First-principles data

Task: estimate the transition-state theory on r²SCAN+rVV10 result for MoO2Br2 adsorbed on a full inhibitor layer of bis(dimethylamino)dimethylsilane (bound by SiMe2(NMe2)2 + H* → SiC4H12N* + C2H7N; 2.1 per nm²), less one molecule per cell, on OH-terminated amorphous SiO$_2$ (4.1 OH nm⁻²) (cell footprint 1.45 nm², gas pressure set to 10 Pa) (remark: not checked against measurements; one patch of a glass that a learned potential made; the reference layer relaxed to a lower form; the slab has a lower form; with estimated vibrations).
Answer: log10 of the fractional coverage of physisorbed or chemisorbed intact molecules in equilibrium with the gas at 400 °C, not counting reactions -8.0